Calculated properties

YScTl2Te4 (P2/m, no. 10), neutral vacant yttrium site, 32-atom host supercell, chemical potentials taken from the elemental phases by GGA-PBEsol => defect formation energy 5.1 eV
Ce2CuPtIn (Pmc21, no. 26) by GGA-PBEsol (remark: doubtful: the average over energy may be far from the value at the Fermi level itself, and can even change the other way) => density of states within about 0.4 eV of the Fermi level 3.457 states/eV per atom
In3NP2 (Cmc21) by MACE-MPA-0 (machine-learned potential) => volume 22 Å³ per atom
TiSn3S5Se3 (Pm, no. 6), niobium substitutional on titanium, 1 of 4 replaced by mBEEF => calculated gap between filled and empty levels 0.000 eV
ZrNi2Si2 (I4/mmm, no. 139) by r2SCAN+SOC => density of states within about 0.4 eV of the Fermi level 0.584 states/eV per atom
Cs4Au4I3Br9 (Amm2, no. 38) by r²SCAN (remark: doubtful) => energy of mixing from CsAuBr3 and CsAuI3 in the I4/mmm structure -2.115 meV/atom
CaLa2SnO6 (R-3, no. 148), niobium substitutional on tin, 1 of 4 replaced by GGA-PBEsol => calculated widest gap near the Fermi level 3.135 eV, calculated gap between filled and empty levels 0.613 eV
Ti3CrN4 (R-3m, no. 166), neutral vacant chromium site, 32-atom host supercell, chemical potentials taken from the elemental phases by HSE (remark: doubtful: it includes the strain energy of another functional's geometry) => defect formation energy 1.4 eV
Sc3Hf2NbN6 (C2/m, no. 12) by r²SCAN => calculated band gap 0.0 eV
FrCrSe2 (R3m, no. 160) by HSE => net moment 0.8 μB per atom
Ru2CuO6 (P42/mnm, no. 136) by PBEsol+DMFT => largest lasting moment of a d shell in the paramagnet 0.453 μB, largest instantaneous moment of a d shell 1.738 μB
LaFAt2 (R3m) by rVV10 => hole mass (harmonic mean over directions) 0.508 m_e, shear modulus (Hill average) 13.48 GPa, Young's modulus (Hill average) 35.05 GPa, elastic constant C11 71.19 GPa, elastic constant C12 31.13 GPa
Ti12InSn3 (Pmmm), neutral Ti vacancy (site 3 of 5), 32-atom cell by SCAN+rVV10 => density of states within about 0.4 eV of the Fermi level 1.384 states/eV per atom
BaCu2Al, (11-20) slab, thickness ≈ 13 Å, indices referred to the ordered cell, La substituted for the outermost Ba by HSE => work function 3.8 eV
La2PbTiO6 (R3), Cu substituting for Pb, 1 in 4 by r²SCAN (remark: doubtful: the run may have ended in a false, metastable or unconverged electronic or spin state) => substitution energy 1.2 eV
In2TeS4 (I4/m, no. 87) by SCAN => mean electron mass 0.31 electron masses
Hf2Ni4ZnAl (P-3m1, no. 164), lead substitutional on aluminum, 1 of 4 replaced by GGA-PBEsol => density of states within about 0.4 eV of the Fermi level 0.604 states/eV per atom
AlInO2 (I4mm, no. 107) by HSE => volume 15 Å³ per atom
MgSc5Pt4 (P4/mmm, no. 123) by PET-MAD-S 1.6 (machine-learned potential) => shear modulus (Hill average) 33.92 GPa, Young's modulus (Hill average) 90.53 GPa, elastic constant C11 135.6 GPa, elastic constant C12 89.31 GPa, elastic constant C13 79.32 GPa, elastic constant C33 89.18 GPa
Cd2SeTe (P4/nmm, no. 129), (100) surface plane, 8.3 Å thick film by GGA-PBEsol => surface energy 0.2 J/m²
HfPdNiAl (P63mc), Au substituting for Ni, 1 in 8 by HSE => density of states within about 0.4 eV of the Fermi level 0.386 states/eV per atom
Ca2SiO4 (C2/c), (001) surface, 8.9 Å film by HISS => calculated smallest direct gap 6.294 eV
TiRu2Ge (Fm-3m, no. 225), (110) surface plane, 6.4 Å thick film by r²SCAN => work function 4.4 eV
NbWSi3C5 (P3m1), neutral C vacancy (site 3 of 5), 40-atom cell by HSE => density of states within about 0.4 eV of the Fermi level 0.258 states/eV per atom